monoclinic SnGe3SeSTe2 in Pm / r2SCAN (remark: doubtful: it includes the strain energy of another functional's geometry) / energy of mixing from SnGe3Se2Te2 and SnGe3S2Te2 in the R3m structure 6.251 meV/atom
monoclinic Sn2Ge6SeS3Te4 in Pm / HSE06 (remark: doubtful: it includes the strain energy of another functional's geometry) / energy of mixing from SnGe3Se2Te2 and SnGe3S2Te2 in the R3m structure 15.15 meV/atom